DFT results

hybrid DFT (HSE06) predicts that NiPd$_{2}$Pt$_{7}$Sb$_{2}$ [Cmmm, orthorhombic] has a computed band gap of 0.00 eV.
r2SCAN+rVV10 predicts that GeTeSe [Pmm2, orthorhombic] has a computed band gap of 0.00 eV.